Computed values

DFT-HSE06 run on ScZn2 in P6/mmm (remark: doubtful: it includes the strain energy of another functional's geometry) finished: enthalpy of formation = -0.37 eV atom⁻¹
DFT-HSE06 run on InAsO4 (indium arsenate) in I-4 finished: ρ = 3.537 g/cm3, mean nearest-neighbour distance = 1.744 angstrom, lattice parameter a = 5.505 angstrom, lattice constant c = 7.861 angstrom, mean bond length between the As site and its 4 nearest neighbours = 1.686 angstrom
DFT-HSE06 run on Ta2V in P-3m1, cell parameters taken from VMo2 finished: N(E) within ~0.2 eV of EF = 1.041 states/eV per atom, average vF = 3.752 10⁵ m/s
DFT-PBEsol run on Sr4BrCl7 in P-43m finished: atomic volume = 28.1 Å³ per atom